Pb3CdSn2S6 (space group Cmmm), -1.5% biaxial strain in the (100) plane; r²SCAN (remark: doubtful: the average over energy may be far from the value at the Fermi level itself, and can even change the other way); mean density of states in a window of roughly ±0.4 eV centred on E_F 0.029 states/eV per atom
Zn3PAs (space group Cmme), at 16 gigapascals; LDA; calculated E_g 0.00 eV
TaNb3C4 (space group P-6m2); PET-OMAD-S (machine-learned potential); E_f -0.43 eV per atom
B5N2P3 (space group Imm2), +1% biaxial strain in the (010) plane; GFN1-xTB (tight binding); E_strain 3.007 meV/atom; average in-plane normal stress (+ tensile, − compressive) 5.072 GPa
InGaAl2P4 (space group Cm); PBEsol; mean atomic volume 21.5 A^3/atom
tetragonal BiOCl (space group P4/nmm), at 2 GPa; GW (G0W0 from PBE); calculated E_g 3.61 eV; vs experiment: BiOCl (P4/nmm) at ambient pressure: band gap 3.46 eV (298 K, indirect, optical absorption)
HfSnO4 (space group Cmmm); GW (G0W0 from LDA); calculated minimum direct band gap 3.991 eV
MoTaCSi (space group R3m); SevenNet-l3i5 (machine-learned potential); Hill shear modulus 68.00 GPa; Young's modulus E in the Hill approximation 182.5 GPa; elastic stiffness coefficient c11 253.7 GPa; elastic stiffness coefficient c12 106.0 GPa; elastic stiffness coefficient c13 193.5 GPa; elastic stiffness coefficient c33 360.7 GPa